Calculated properties

Calculations on rhombohedral BiNaSSe (space group R3m) with PBEsol yield a low-frequency dielectric constant of 38.4.
Calculations on orthorhombic HgP2 (mercury phosphide) (space group Pna21) ([001] axis strained uniaxially by +1.5%) with r2SCAN yield a low-frequency dielectric constant of 15.5.